## Cd4HgSSe4 (space group R3m), +1.6% biaxial strain in the (0001) plane
PET-MAD-S 1.6 (machine-learned potential) results
lowest zone-center optical phonon frequency (negative if imaginary): 18.92 cm^-1

## Mg3HgO4 (space group P-6m2)
SevenNet-l3i5 (machine-learned potential) results
lowest zone-center optical phonon frequency (negative if imaginary): -196.1 cm^-1